First-principles data

SevenNet-l3i5 (machine-learned potential) gives Ni$_{4}$AgCuSn$_{2}$ (space group P4/mmm, #123) (remark: doubtful: it relaxed to a cell whose proportions differ from the given one's by over 8%) a bulk modulus B of 139 GPa.